BaSnCuSe3 (space group P21/m) by GGA-PBEsol -> volume 26.2 A^3/atom
BeCN$_{2}$(100) surface (space group I$\bar{4}$m2, tetragonal), 8.9 Å slab by PET-MAD-S 1.6 (machine-learned potential) -> specific surface energy 0.38 J m-2
ReMoS$_{3}$Se (space group Cm, monoclinic), nanosheet, layer number N = 1 by optPBE-vdW (remark: doubtful) -> work function 4.38 eV
ordered Cs$_{0.5}$K$_{0.5}$ZnAs(11$\bar{2}$0) surface (space group P$\bar{3}$m1, trigonal), 4.2 Å slab by HSE -> theoretical E$_{gap}$ 1.83 eV